First-principles data

GaAlBSb3 (Imm2) by DFT-r2SCAN → VRH shear modulus G 41.30 GPa, E_VRH 102.2 GPa, VRH Poisson's ratio 0.238, v_L (polycrystal) 4.814 km/s, transverse acoustic velocity v_T in polycrystalline form 2.824 km/s, θ_D from elastic constants 317.6 K
Hg5Zn2Se7 (P1), Sb atom occupying a Se lattice site (site 2 of 4), on 1 of 14 sublattice sites by mBEEF (remark: doubtful: it includes the strain energy of another functional's geometry) → ΔE_sub 1.30 eV
Ni2AuSn4 (R-3m), Ag substituting for Ni, 1 in 8 by BEEF-vdW → ΔE_sub 0.95 eV
Ag2Cu (P-3m1), Au atom occupying an Ag lattice site (site 2 of 3), on 1 of 24 sublattice sites by MACE-MPA-0 (machine-learned potential) → ΔE_sub -0.19 eV
TiAl2 (Pmmn), neutral Al on the Ti site, 24-atom simulation cell by TPSS → density of states N(E) averaged over approximately E_F ± 0.4 eV 0.656 states/eV per atom
FeCo3Ni2 (C2/m), (100) surface, 10.4 Å film by PBEsol+DMFT → largest long-lived d-shell local moment in the paramagnetic state 2.059 μ_B, highest instantaneous on-site magnetic moment of the d electrons 2.488 μ_B
MoSi2O6 (C2/c) by PET-MAD-S 1.6 (machine-learned potential) → V/N 11.4 Å³ per atom
ZrTi3C2 (P-3m1), neutral Zr vacancy, 36-atom cell by DFT-HSE06 (remark: doubtful: the average over energy may be far from the value at the Fermi level itself, and can even change the other way) → density of states N(E) averaged over approximately E_F ± 0.4 eV 0.508 states/eV per atom
Ir4Rh4Ni (I4/mmm), (100)-oriented surface, 8.0 Å thin film by DFT-r2SCAN → surface formation energy 3.04 J/m2
K2HfTiS4 (P2/m) by PBEsol+DMFT → largest long-lived d-shell local moment in the paramagnetic state 1.073 μ_B, highest instantaneous on-site magnetic moment of the d electrons 1.761 μ_B, effective mass enhancement 2.083
TiNiGe (P-62m) by DFT (LDA) (remark: doubtful: it includes the strain energy of another functional's geometry) → heat of formation -0.72 eV atom⁻¹
Mg2Sc2Co (I4/mmm), (101)-oriented surface, 12.3 Å thin film by PBEsol+SOC → net magnetic moment μ 0.05 μB/atom
Pb3Sn2HgSe6 (P-1), Au atom occupying a Pb lattice site (site 2 of 2), on 1 of 9 sublattice sites by rev-vdW-DF2 → density of states N(E) averaged over approximately E_F ± 0.4 eV 0.240 states/eV per atom
Fe2Si (P-62m), (10-10)-oriented surface, 22.2 Å thin film by DFT-HSE06 (remark: doubtful: it includes the strain energy of another functional's geometry) → surface formation energy 1.83 J/m2
TiAu9 (C2/m) by DFT-HSE06 → density of states N(E) averaged over approximately E_F ± 0.4 eV 0.337 states/eV per atom
K2Pb2O3 (I2_13), Cl atom occupying an O lattice site, on 1 of 12 sublattice sites by DFT-PBEsol → ΔE_sub 1.20 eV
Ca6SeTe5 (C2/m) by DFT-r2SCAN (remark: doubtful) → average electron effective mass 0.37 m_0
HfMn5O6 (P-6) by PBEsol+DMFT (remark: not the ground state) → theoretical band-gap energy 0.00 eV
MoPt9Cu2 (P4/mmm), neutral Pt monovacancy (site 3 of 4), 48-atom simulation cell by r2SCAN+D3(BJ) → density of states N(E) averaged over approximately E_F ± 0.4 eV 0.897 states/eV per atom
Ti2PtNiSi2 (R3m), neutral Ti monovacancy (10-fold site), pure-element reservoirs, 24-atom supercell by LAK (remark: doubtful: it includes the strain energy of another functional's geometry) → defect formation energy 4.27 eV
Ca2B2SiO7 (P-42_1m), (100)-oriented surface, 10.6 Å thin film by HSEsol → conduction band minimum below the vacuum level 0.97 eV
TiV5 (Cmmm), (100)-oriented surface, 10.8 Å thin film by optB88-vdW (remark: doubtful: it includes the strain energy of another functional's geometry) → surface formation energy 2.51 J/m2
La2Rh3CuAl4 (P-4m2), Mn atom occupying a Rh lattice site (4-fold site), on 1 of 12 sublattice sites by HSE12s → density of states N(E) averaged over approximately E_F ± 0.4 eV 0.583 states/eV per atom, spin polarization P close to the Fermi level 2.02 %, total spin magnetic moment of the cell 3.867 μ_B, largest local spin magnetic moment μ_spin 4.432 μ_B
W4Mo4Cr (Fmmm), (010)-oriented surface, 9.3 Å thin film by HSE12s → theoretical band-gap energy 0.00 eV